Computed values

aqueous cleavage of the Si-O bond of SiF-O at a corner of the cube Si8O12, whose other corners bear H (a cluster model of SiO2) by H3PO4, 3 additional explicit H₂O, etchant at 1 mol L⁻¹, associative reaction path / r2SCAN-D4/SMD//B3LYP-D4 (remark: this method missed its lab check) / reactant-complex free energy at 25 °C, referenced to the free reactants: 24.4 kJ mol⁻¹ / free energy of the Si–O bond-forming transition state TS1 relative to the isolated reactants at 25 °C: 53.9 kJ mol⁻¹ / Gibbs energy of the addition intermediate at 25 °C measured from the isolated reactants: 21.4 kJ mol⁻¹ / Gibbs free energy ΔG at 25 °C of the second transition state, in which the Si–O bond breaks and H is transferred, referenced to infinitely separated reactants: 65.5 kJ mol⁻¹ / Gibbs energy ΔG of the post-reactive complex relative to the reactants at infinite separation (25 °C): 11.1 kJ mol⁻¹
OH⁻ attack on Si(OH)F2-H in water leading to Si–H cleavage, 3 additional explicit H₂O, etchant at 1 mol L⁻¹, associative reaction path / ωB97M-V/C-PCM//B3LYP-D4 (remark: this method missed its lab check) / reactant-complex free energy at 25 °C, referenced to the free reactants: -42.0 kJ mol⁻¹ / Gibbs free energy of the first transition state (Si-O bond formation and 2 H transfers) relative to the separated reactants at 25 °C: 8.5 kJ mol⁻¹ / free-energy difference at 25 °C (first intermediate, an adduct, minus separated reactants): -59.8 kJ mol⁻¹ / Gibbs energy at 25 °C of the second transition state, where the silicon–hydrogen bond breaks, referenced to infinitely separated reactants: 14.8 kJ mol⁻¹ / relative free energy of the bond-cleaved second intermediate bearing a new group on its center (25 °C, sum of isolated reactants set to zero): -2.5 kJ mol⁻¹ / TS3 Gibbs energy vs. free reactants (2 H transfers, 25 °C): 4.9 kJ mol⁻¹
aqueous oxidation of the Si-Si bond of Si(OH)-Si at a corner of a ten-atom cage cut from silicon and capped with H, as on a (111) face (a cluster model of silicon) by HO2⁻, 3 additional explicit water molecules, 1 M etchant, stepwise oxidation / r2SCAN-D4/SMD//B3LYP-D4 (remark: this method missed its lab check) / reactant-complex free energy at 25 °C, referenced to the free reactants: -18.1 kJ mol⁻¹ / free energy of the Si–O bond-forming transition state TS1 relative to the isolated reactants at 25 °C: 23.1 kJ mol⁻¹ / Gibbs energy of the addition intermediate at 25 °C measured from the isolated reactants: -1.6 kJ mol⁻¹ / TS2 free energy relative to the sum of the isolated reactants (Si-O forms as Si-Si and O-O break with H transfer, T = 25 °C): -11.2 kJ mol⁻¹ / Gibbs energy ΔG of the post-reactive complex relative to the reactants at infinite separation (25 °C): -505.2 kJ mol⁻¹
oxidative attack of H2O2 together with NH3 on the Si–Si bond of the silicon model cluster SiH(SiH3)2-SiH3 in water, microsolvated by 3 additional waters, 1 M etchant with its components preassociated, oxidation via a stepwise route / LC-ωPBE-D3(BJ)/SMD//B3LYP-D4 (remark: this method missed its lab check) / reactant-complex free energy at 25 °C, referenced to the free reactants: 27.5 kJ mol⁻¹ / free energy of the Si–O bond-forming transition state TS1 relative to the isolated reactants at 25 °C: 56.2 kJ mol⁻¹ / ΔG of the pre-cleavage intermediate measured from the separated reactants at 25 °C: 47.7 kJ mol⁻¹ / TS2 free energy relative to the sum of the isolated reactants (Si-O forms as Si-Si and O-O break with H transfer, T = 25 °C): 114.4 kJ mol⁻¹ / Gibbs energy ΔG of the post-reactive complex relative to the reactants at infinite separation (25 °C): -442.8 kJ mol⁻¹
aqueous reaction between the F⁻ anion and Si(OH)F2-CH2SiH3 (a cluster analogue of SiC or SiCO) that breaks the Si–C linkage, 3 additional explicit H₂O, etchant at 1 mol L⁻¹, associative reaction path / r2SCAN-D4/SMD//B3LYP-D4 (remark: this method missed its lab check) / reactant-complex free energy at 25 °C, referenced to the free reactants: 5.8 kJ mol⁻¹ / free energy of the Si–F bond-forming transition state TS1 relative to the isolated reactants at 25 °C: 20.0 kJ mol⁻¹ / Gibbs energy of the addition intermediate at 25 °C measured from the isolated reactants: 1.3 kJ mol⁻¹ / Gibbs energy of the second transition state relative to the separated reactants (Si-O forms, Si-C breaks and H transfer, 25 °C): 121.2 kJ/mol / Gibbs energy ΔG of the post-reactive complex relative to the reactants at infinite separation (25 °C): -92.0 kJ mol⁻¹
splitting of the germanium–hydrogen bond of Ge(SiH3)F2–H (a cluster mimicking SiGe) by HF dissolved in water, 3 additional explicit H₂O, etchant at 1 mol L⁻¹, associative reaction path / DLPNO-CCSD(T)/CBS//B3LYP-D4 plus ωB97M-V/SMD solvation (remark: this method missed its lab check) / reactant-complex free energy at 25 °C, referenced to the free reactants: 27.1 kJ mol⁻¹ / activation free energy ΔG‡ from the isolated reactants to TS1 at 25 °C (H transfer with formation of the Ge-F bond): 32.8 kJ mol⁻¹ / Gibbs energy of the addition intermediate at 25 °C measured from the isolated reactants: 35.7 kJ mol⁻¹ / Gibbs free energy of TS2 (Ge–H bond cleavage with H transfer) relative to the separated reactants at 25 °C: 134.5 kJ mol⁻¹ / Gibbs energy ΔG of the post-reactive complex relative to the reactants at infinite separation (25 °C): 4.0 kJ mol⁻¹
the aqueous cleavage of the Si-O bond of SiF3-OSiH3 (a cluster model of SiO2) by HF, 3 further explicit waters, etchant at 1 mol/L, associative path / ωB97M-V/SMD//B3LYP-D4 (remark: this method missed its lab check) / reactant-complex free energy at 25 °C, referenced to the free reactants: 23.2 kJ mol⁻¹ / Gibbs free energy of the first transition state (Si-F bond formation and 2 H transfers) relative to the separated reactants at 25 °C: 33.7 kJ mol⁻¹ / free-energy difference at 25 °C (first intermediate, an adduct, minus separated reactants): -0.6 kJ mol⁻¹ / Gibbs free energy of TS2 (Si–O bond formation with H transfer) relative to the separated reactants at 25 °C: 20.6 kJ mol⁻¹ / Gibbs energy ΔG of the 2nd intermediate (addition complex) relative to the infinitely separated reactants at 25 °C: 8.8 kJ mol⁻¹ / G_rel of the 3rd intermediate (adduct, T = 25 °C, zero at isolated reactants): -2.7 kJ mol⁻¹
the aqueous oxidation of the Ge-H bond of GeH(SiH3)F-H (a cluster model of SiGe) by H2O2, 3 further explicit waters, etchant at 1 mol/L, multistep oxidation / ωB97M-V/C-PCM//B3LYP-D4 (remark: this method missed its lab check) / reactant-complex free energy at 25 °C, referenced to the free reactants: 23.0 kJ mol⁻¹ / Gibbs energy of the addition intermediate at 25 °C measured from the isolated reactants: 73.0 kJ mol⁻¹ / Gibbs energy ΔG of the post-reactive complex relative to the reactants at infinite separation (25 °C): -358.1 kJ mol⁻¹
wet-etch step in which aqueous HF2⁻ breaks the Si-O bond of the SiO2 cluster model Si(OH)F2-OSiH3, no further explicit waters, etchant at 1 mol/L, associative path / PBE0-D3(BJ)/SMD//B3LYP-D4 (remark: this method missed its lab check; with so few waters the separated reactants lie too high, so the etchant seems too reactive) / reactant-complex free energy at 25 °C, referenced to the free reactants: -5.6 kJ mol⁻¹ / free energy of the Si–F bond-forming transition state TS1 relative to the isolated reactants at 25 °C: 11.4 kJ mol⁻¹ / Gibbs energy of the addition intermediate at 25 °C measured from the isolated reactants: -16.8 kJ mol⁻¹ / Gibbs free energy ΔG at 25 °C of the second transition state, in which the Si–O bond breaks and H is transferred, referenced to infinitely separated reactants: 27.9 kJ mol⁻¹ / Gibbs energy ΔG of the post-reactive complex relative to the reactants at infinite separation (25 °C): -29.4 kJ mol⁻¹
the aqueous cleavage of the Si-N bond of Si(OH)3-NH2 (a cluster model of silicon nitride) by acid hydrolysis with H3O⁺, 1 further explicit water, etchant at 1 mol/L, associative path / LC-ωPBE-D3(BJ)/SMD//B3LYP-D4 (remark: this method missed its lab check; with so few waters the separated reactants lie too high, so the etchant seems too reactive) / reactant-complex free energy at 25 °C, referenced to the free reactants: -27.2 kJ mol⁻¹ / free energy of the Si–O bond-forming transition state TS1 relative to the isolated reactants at 25 °C: -19.7 kJ mol⁻¹ / Gibbs energy of the addition intermediate at 25 °C measured from the isolated reactants: -29.8 kJ mol⁻¹ / Gibbs free energy ΔG at 25 °C of the second transition state, in which the Si–N bond breaks and H is transferred, referenced to infinitely separated reactants: 11.2 kJ mol⁻¹ / Gibbs energy ΔG of the post-reactive complex relative to the reactants at infinite separation (25 °C): -88.9 kJ mol⁻¹
the aqueous cleavage of the Si-Si bond of Si(OH)3-SiH2OH (a cluster model of silicon) by F⁻, 3 further explicit waters, etchant at 1 mol/L, associative path / ωB97M-V/C-PCM//B3LYP-D4 (remark: this method missed its lab check) / reactant-complex free energy at 25 °C, referenced to the free reactants: 0.6 kJ mol⁻¹ / free energy of the Si–F bond-forming transition state TS1 relative to the isolated reactants at 25 °C: 24.3 kJ mol⁻¹ / free-energy difference at 25 °C (first intermediate, an adduct, minus separated reactants): 14.4 kJ mol⁻¹ / free energy of the second transition state (Si–Si bond breaking) with respect to the isolated reactants at 25 °C: 44.9 kJ mol⁻¹ / relative free energy of the bond-cleaved second intermediate bearing a new group on its center (25 °C, sum of isolated reactants set to zero): 16.3 kJ mol⁻¹ / Gibbs free energy of TS3 (H transfer) relative to the separated reactants at 25 °C: 23.0 kJ mol⁻¹
the aqueous cleavage of the Si-O bond of Si(OSiH3)2(OCH3)-OSiH3 (a cluster model of SiO2) by water, 3 further explicit waters, in pure water, associative path / LC-ωPBE-D3(BJ)/SMD//B3LYP-D4 (remark: this method missed its lab check) / reactant-complex free energy at 25 °C, referenced to the free reactants: 21.4 kJ mol⁻¹ / free energy of the Si–O bond-forming transition state TS1 relative to the isolated reactants at 25 °C: 61.9 kJ mol⁻¹ / free-energy difference at 25 °C (first intermediate, an adduct, minus separated reactants): 57.5 kJ mol⁻¹ / Gibbs energy ΔG of the 2nd intermediate (addition complex) relative to the infinitely separated reactants at 25 °C: 84.5 kJ mol⁻¹ / G_rel of the 3rd intermediate (adduct, T = 25 °C, zero at isolated reactants): 73.3 kJ mol⁻¹ / Gibbs free energy of the fourth intermediate (adduct) relative to the separated reactants at 25 °C: 72.9 kJ mol⁻¹
the aqueous oxidation of the Ge-H bond of GeH(GeH3)2-H (a cluster model of germanium) by H2SO5, 3 further explicit waters, etchant at 1 mol/L, its parts already together, one-step oxidation / PBE0-D3(BJ)/SMD//B3LYP-D4 (remark: this method missed its lab check) / reactant-complex free energy at 25 °C, referenced to the free reactants: 24.0 kJ mol⁻¹ / Gibbs energy of activation Δ‡G at 25 °C referenced to the separated reactants (Ge–O and H–O bond making, Ge–H and O–O bond breaking): 90.5 kJ mol⁻¹ / Gibbs energy ΔG of the post-reactive complex relative to the reactants at infinite separation (25 °C): -367.6 kJ mol⁻¹
cleavage of the Si–Br bond in SiH(SiH3)2–Br (a cluster model of halogen-etched silicon) by HF in aqueous solution, extra explicit H2O: 3, etchant: 1 mol/L, pathway: direct, no adduct / ωB97M-V/SMD//B3LYP-D4 (remark: this method missed its lab check) / reactant-complex free energy at 25 °C, referenced to the free reactants: 29.6 kJ mol⁻¹ / Gibbs energy ΔG of the post-reactive complex relative to the reactants at infinite separation (25 °C): -17.1 kJ mol⁻¹
the aqueous cleavage of the Si-O bond of SiF2-O in the ring SiF2O(SiH2O)3 (a cluster model of SiO2) by F⁻, 3 further explicit waters, etchant at 1 mol/L, associative path / ωB97M-V/SMD//B3LYP-D4 (remark: this method missed its lab check) / reactant-complex free energy at 25 °C, referenced to the free reactants: 16.0 kJ mol⁻¹ / free-energy difference at 25 °C (first intermediate, an adduct, minus separated reactants): -17.4 kJ mol⁻¹ / G(TS2) − ΣG(isolated reactants) for the Si–O bond-forming step at 25 °C: 1.0 kJ mol⁻¹ / Gibbs energy ΔG of the 2nd intermediate (addition complex) relative to the infinitely separated reactants at 25 °C: -6.7 kJ mol⁻¹ / TS3 Gibbs energy vs. free reactants (3 H transfers, 25 °C): 34.0 kJ mol⁻¹ / G_rel of the 3rd intermediate (adduct, T = 25 °C, zero at isolated reactants): 15.4 kJ mol⁻¹
oxidation of SiH2(OH)–Ge(SiH3)3 (SiGe model cluster) at the Si–Ge bond by CH3COOOH(aq), 3 additional explicit water molecules, 1 M etchant, stepwise oxidation / ωB97M-V/SMD//B3LYP-D4 (remark: this method missed its lab check) / reactant-complex free energy at 25 °C, referenced to the free reactants: 15.7 kJ mol⁻¹ / Gibbs energy of the addition intermediate at 25 °C measured from the isolated reactants: 67.8 kJ mol⁻¹ / ΔG‡ of TS2 measured from the separated reactants at 25 °C (Ge–O formation with Si–Ge and O–O scission): 75.6 kJ mol⁻¹ / Gibbs energy ΔG of the post-reactive complex relative to the reactants at infinite separation (25 °C): -420.2 kJ mol⁻¹
aqueous cleavage of the Si-O bond of Si(CH3)(OH)2-OSiH3 (a cluster model of a low-k organosilicate) by HF with acetic acid, with 3 extra water molecules treated explicitly, 1 mol L⁻¹ preassembled etchant, via an associative pathway / r2SCAN-D4/SMD//B3LYP-D4 (remark: this method missed its lab check) / reactant-complex free energy at 25 °C, referenced to the free reactants: 9.3 kJ mol⁻¹ / free energy of the Si–F bond-forming transition state TS1 relative to the isolated reactants at 25 °C: 50.1 kJ mol⁻¹ / free-energy difference at 25 °C (first intermediate, an adduct, minus separated reactants): 42.4 kJ mol⁻¹ / Gibbs energy ΔG of the 2nd intermediate (addition complex) relative to the infinitely separated reactants at 25 °C: 27.6 kJ mol⁻¹ / free-energy change from the separated reactants to the third transition state at 25 °C (breaking of the Si-O bond and transfer of 2 H): 45.7 kJ mol⁻¹ / Gibbs energy ΔG of the post-reactive complex relative to the reactants at infinite separation (25 °C): 3.4 kJ mol⁻¹
aqueous cleavage of the Si-O bond of Si(OSi(OH)3)(OH)2-OSi(OH)3 (a cluster model of SiO2) by H3PO4, 3 additional explicit H₂O, etchant at 1 mol L⁻¹, associative reaction path / PBE0-D3(BJ)/SMD//B3LYP-D4 (remark: this method missed its lab check) / reactant-complex free energy at 25 °C, referenced to the free reactants: -1.4 kJ mol⁻¹ / free energy of the Si–O bond-forming transition state TS1 relative to the isolated reactants at 25 °C: 58.8 kJ mol⁻¹ / Gibbs energy of the addition intermediate at 25 °C measured from the isolated reactants: 50.3 kJ mol⁻¹ / Gibbs free energy ΔG at 25 °C of the second transition state, in which the Si–O bond breaks and H is transferred, referenced to infinitely separated reactants: 59.3 kJ mol⁻¹ / Gibbs energy ΔG of the post-reactive complex relative to the reactants at infinite separation (25 °C): 10.0 kJ mol⁻¹
reaction in water in which ethaneperoxoic acid oxidizes the germanium cluster model Ge(GeH3)2F-H at its Ge–H bond, 3 additional explicit water molecules, 1 M etchant, stepwise oxidation / PBE0-D3(BJ)/SMD//B3LYP-D4 (remark: this method missed its lab check) / reactant-complex free energy at 25 °C, referenced to the free reactants: 23.0 kJ mol⁻¹ / Gibbs energy of the addition intermediate at 25 °C measured from the isolated reactants: 25.9 kJ mol⁻¹ / Gibbs energy of the second transition state relative to the separated reactants (Ge-O forms, H-O forms, Ge-H breaks, Ge-O breaks and O-O breaks, 25 °C): 99.1 kJ/mol / Gibbs energy ΔG of the post-reactive complex relative to the reactants at infinite separation (25 °C): -362.8 kJ mol⁻¹
silicon nitride wet-etch step in which water, aided by H3PO4, cleaves the Si-N bond of the model cluster Si(NH2)2F-NH2 in aqueous solution, 3 additional explicit H₂O, etchant at 1 mol L⁻¹, associative reaction path / ωB97M-V/C-PCM//B3LYP-D4 (remark: this method missed its lab check) / reactant-complex free energy at 25 °C, referenced to the free reactants: 12.2 kJ mol⁻¹ / free energy of the Si–O bond-forming transition state TS1 relative to the isolated reactants at 25 °C: 28.4 kJ mol⁻¹ / free-energy difference at 25 °C (first intermediate, an adduct, minus separated reactants): 6.3 kJ mol⁻¹ / Gibbs energy ΔG of the 2nd intermediate (addition complex) relative to the infinitely separated reactants at 25 °C: 13.8 kJ mol⁻¹ / G_rel of the 2nd TS (2 H transfers, T = 25 °C, zero at isolated reactants): 16.6 kJ mol⁻¹ / G_rel of the 3rd intermediate (adduct, T = 25 °C, zero at isolated reactants): -60.1 kJ mol⁻¹
the aqueous cleavage of the Si-Si bond of Si(SiH3)2(OH)-SiH3 (a cluster model of silicon) by F⁻, 2 further explicit waters, etchant at 1 mol/L, associative path / DLPNO-CCSD(T)/CBS//B3LYP-D4 plus ωB97M-V/SMD solvation (remark: this method missed its lab check) / reactant-complex free energy at 25 °C, referenced to the free reactants: 0.3 kJ mol⁻¹ / free energy of the Si–F bond-forming transition state TS1 relative to the isolated reactants at 25 °C: 40.1 kJ mol⁻¹ / free-energy difference at 25 °C (first intermediate, an adduct, minus separated reactants): 25.7 kJ mol⁻¹ / free energy of the second transition state (Si–Si bond breaking) with respect to the isolated reactants at 25 °C: 54.6 kJ mol⁻¹ / relative free energy of the bond-cleaved second intermediate bearing a new group on its center (25 °C, sum of isolated reactants set to zero): 44.3 kJ mol⁻¹ / Gibbs energy ΔG of the post-reactive complex relative to the reactants at infinite separation (25 °C): -66.5 kJ mol⁻¹
the aqueous cleavage of the Si-Si bond of SiF-Si at a corner of a ten-atom cage cut from silicon and capped with H, as on a (111) face (a cluster model of silicon) by OH⁻, 3 further explicit waters, etchant at 1 mol/L, associative path / ωB97M-V/C-PCM//B3LYP-D4 (remark: this method missed its lab check) / reactant-complex free energy at 25 °C, referenced to the free reactants: 41.1 kJ mol⁻¹ / free energy of the Si–O bond-forming transition state TS1 relative to the isolated reactants at 25 °C: 50.6 kJ mol⁻¹ / free-energy difference at 25 °C (first intermediate, an adduct, minus separated reactants): -24.3 kJ mol⁻¹ / relative free energy of the bond-cleaved second intermediate bearing a new group on its center (25 °C, sum of isolated reactants set to zero): -10.5 kJ mol⁻¹ / Gibbs free energy of TS3 (H transfer) relative to the separated reactants at 25 °C: 4.3 kJ mol⁻¹ / Gibbs energy ΔG of the post-reactive complex relative to the reactants at infinite separation (25 °C): -91.9 kJ mol⁻¹
Si-O bond breaking by HF(aq) in a cluster model of HSQ (SiH3-OSiH3), 3 additional explicit H₂O, etchant at 1 mol L⁻¹, associative reaction path / LC-ωPBE-D3(BJ)/SMD//B3LYP-D4 (remark: this method missed its lab check) / reactant-complex free energy at 25 °C, referenced to the free reactants: 31.9 kJ mol⁻¹ / free-energy difference at 25 °C (first intermediate, an adduct, minus separated reactants): 52.1 kJ mol⁻¹ / Gibbs energy ΔG of the 2nd intermediate (addition complex) relative to the infinitely separated reactants at 25 °C: 26.2 kJ mol⁻¹ / Gibbs energy ΔG of the post-reactive complex relative to the reactants at infinite separation (25 °C): 22.0 kJ mol⁻¹
cleavage of the Si–N bond of the silicon nitride cluster model Si(NH2)3-NHSiH3 by NH3 in aqueous solution, 3 additional explicit H₂O, etchant at 1 mol L⁻¹, associative reaction path / ωB97M-V/C-PCM//B3LYP-D4 (remark: this method missed its lab check) / reactant-complex free energy at 25 °C, referenced to the free reactants: 27.6 kJ mol⁻¹ / free energy of the Si–N bond-forming transition state TS1 relative to the isolated reactants at 25 °C: 66.9 kJ mol⁻¹ / free-energy difference at 25 °C (first intermediate, an adduct, minus separated reactants): 67.6 kJ mol⁻¹ / Gibbs energy ΔG of the 2nd intermediate (addition complex) relative to the infinitely separated reactants at 25 °C: 112.1 kJ mol⁻¹ / free energy of the third transition state (Si-N bond breaking with hydrogen transfer) with respect to the isolated reactants at 25 °C: 127.5 kJ mol⁻¹ / Gibbs energy ΔG of the post-reactive complex relative to the reactants at infinite separation (25 °C): 31.3 kJ mol⁻¹
aqueous cleavage of the Si-C bond of Si(OH)3-CH2SiH3 (a cluster model of SiC or SiCO) by water (helped by NH3), 3 additional explicit H₂O, etchant at 1 mol L⁻¹, associative reaction path / ωB97M-V/SMD//B3LYP-D4 (remark: this method missed its lab check) / reactant-complex free energy at 25 °C, referenced to the free reactants: 19.6 kJ mol⁻¹ / activation free energy ΔG‡ from the isolated reactants to TS1 at 25 °C (H transfer with formation of the Si-O bond): 67.0 kJ mol⁻¹ / Gibbs energy of the addition intermediate at 25 °C measured from the isolated reactants: 61.6 kJ mol⁻¹ / relative free energy of TS2 at 25 °C (Si-C cleavage and H transfer, separated reactants taken as zero): 134.7 kJ mol⁻¹ / Gibbs energy ΔG of the post-reactive complex relative to the reactants at infinite separation (25 °C): -67.7 kJ mol⁻¹
aqueous cleavage of the B-O bond of B(OH)2-OSi(OH)3 (a cluster model of borosilicate glass) by water (helped by ethylenediamine), 3 additional explicit H₂O, etchant at 1 mol L⁻¹, associative reaction path / PBE0-D3(BJ)/SMD//B3LYP-D4 (remark: this method missed its lab check) / reactant-complex free energy at 25 °C, referenced to the free reactants: -11.5 kJ mol⁻¹ / free energy of the B–O bond-forming transition state TS1 relative to the isolated reactants at 25 °C: 27.6 kJ mol⁻¹ / free-energy difference at 25 °C (first intermediate, an adduct, minus separated reactants): 22.1 kJ mol⁻¹ / Gibbs energy ΔG of the 2nd intermediate (addition complex) relative to the infinitely separated reactants at 25 °C: -19.2 kJ mol⁻¹ / ΔG(TS3, B–O cleavage) vs. separated reactants at 25 °C: 25.9 kJ mol⁻¹ / Gibbs energy ΔG of the post-reactive complex relative to the reactants at infinite separation (25 °C): -15.4 kJ mol⁻¹
Si-Si bond cleavage in SiH(SiH3)(OH)-SiH3 (a cluster model of silicon) by H3PO4 in aqueous solution, extra explicit H2O: 3, etchant: 1 mol/L, pathway: direct, no adduct / LC-ωPBE-D3(BJ)/SMD//B3LYP-D4 (remark: this method missed its lab check) / reactant-complex free energy at 25 °C, referenced to the free reactants: 26.4 kJ mol⁻¹ / Gibbs free energy of the transition state (Si–O formation, Si–Si cleavage and 2 H transfers) relative to the separated reactants at 25 °C: 120.7 kJ mol⁻¹ / Gibbs energy ΔG of the post-reactive complex relative to the reactants at infinite separation (25 °C): -62.9 kJ mol⁻¹
wet-etch step in which aqueous HF2⁻ breaks the Si-Ge bond of Si(OSiH3)3-GeH3 (cluster model for SiGe with native oxide on top), 3 additional explicit H₂O, etchant at 1 mol L⁻¹, associative reaction path / ωB97M-V/C-PCM//B3LYP-D4 (remark: this method missed its lab check) / reactant-complex free energy at 25 °C, referenced to the free reactants: 43.2 kJ mol⁻¹ / free energy of the Si–F bond-forming transition state TS1 relative to the isolated reactants at 25 °C: 45.3 kJ mol⁻¹ / free-energy difference at 25 °C (first intermediate, an adduct, minus separated reactants): 31.6 kJ mol⁻¹ / Gibbs energy at 25 °C of the second transition state, where the silicon–germanium bond breaks, referenced to infinitely separated reactants: 63.5 kJ mol⁻¹ / relative free energy of the bond-cleaved second intermediate bearing a new group on its center (25 °C, sum of isolated reactants set to zero): 25.2 kJ mol⁻¹ / TS3 Gibbs energy vs. free reactants (2 H transfers, 25 °C): 34.8 kJ mol⁻¹
cleavage of the Si–N bond of the silicon nitride cluster model Si(NH2)2F-NHSiH3 by H3PO4 in aqueous solution, 6 additional explicit H₂O, etchant at 1 mol L⁻¹, associative reaction path / ωB97M-V/SMD//B3LYP-D4 (remark: this method missed its lab check) / reactant-complex free energy at 25 °C, referenced to the free reactants: -1.4 kJ mol⁻¹ / free energy of the Si–O bond-forming transition state TS1 relative to the isolated reactants at 25 °C: -0.8 kJ mol⁻¹ / free-energy difference at 25 °C (first intermediate, an adduct, minus separated reactants): -48.5 kJ mol⁻¹ / ΔG of TS2 vs. separated reactants (H transfer, 25 °C): -38.0 kJ mol⁻¹ / Gibbs energy ΔG of the 2nd intermediate (addition complex) relative to the infinitely separated reactants at 25 °C: -73.6 kJ mol⁻¹ / ΔG(TS3, Si–O formation) vs. separated reactants at 25 °C: -41.9 kJ mol⁻¹
cleavage of the Si–Si bond in the Si cluster model SiH2(OH)-Si(OH)3 by aqueous HF2⁻, 3 additional explicit H₂O, etchant at 1 mol L⁻¹, associative reaction path / r2SCAN-D4/SMD//B3LYP-D4 (remark: this method missed its lab check) / reactant-complex free energy at 25 °C, referenced to the free reactants: -9.2 kJ mol⁻¹ / activation free energy ΔG‡ from the isolated reactants to TS1 at 25 °C (H transfer with formation of the Si-F bond): 46.4 kJ mol⁻¹ / free-energy difference at 25 °C (first intermediate, an adduct, minus separated reactants): -5.3 kJ mol⁻¹ / G(TS2) − ΣG(isolated reactants) for the Si–F bond-forming step at 25 °C: 70.4 kJ mol⁻¹ / Gibbs energy ΔG of the 2nd intermediate (addition complex) relative to the infinitely separated reactants at 25 °C: 43.0 kJ mol⁻¹ / Gibbs energy of the third transition state relative to the separated reactants (Si-Si breaks, 25 °C): 87.2 kJ/mol
the aqueous cleavage of the Ge-Cl bond of Ge(OH)3-Cl by OH⁻, 3 further explicit waters, etchant at 1 mol/L, associative path / LC-ωPBE-D3(BJ)/SMD//B3LYP-D4 (remark: this method missed its lab check) / reactant-complex free energy at 25 °C, referenced to the free reactants: -17.5 kJ mol⁻¹ / free-energy difference at 25 °C (first intermediate, an adduct, minus separated reactants): 15.4 kJ mol⁻¹ / Gibbs energy ΔG of the 2nd intermediate (addition complex) relative to the infinitely separated reactants at 25 °C: 19.8 kJ mol⁻¹ / Gibbs energy ΔG of the post-reactive complex relative to the reactants at infinite separation (25 °C): -72.7 kJ mol⁻¹
breaking of the Si-O bond of SiF2-O by H3PO4 under aqueous conditions in strained SiO2 modeled as the cyclic cluster SiF2O(SiH2O)2, 3 additional explicit H₂O, etchant at 1 mol L⁻¹, associative reaction path / ωB97M-V/C-PCM//B3LYP-D4 (remark: this method missed its lab check) / reactant-complex free energy at 25 °C, referenced to the free reactants: 25.8 kJ mol⁻¹ / free-energy difference at 25 °C (first intermediate, an adduct, minus separated reactants): 47.4 kJ mol⁻¹ / ΔG of TS2 vs. separated reactants (H transfer, 25 °C): 51.4 kJ mol⁻¹ / Gibbs energy ΔG of the 2nd intermediate (addition complex) relative to the infinitely separated reactants at 25 °C: 48.6 kJ mol⁻¹ / ΔG(TS3, Si–O cleavage) vs. separated reactants at 25 °C: 50.2 kJ mol⁻¹ / Gibbs energy ΔG of the post-reactive complex relative to the reactants at infinite separation (25 °C): 16.4 kJ mol⁻¹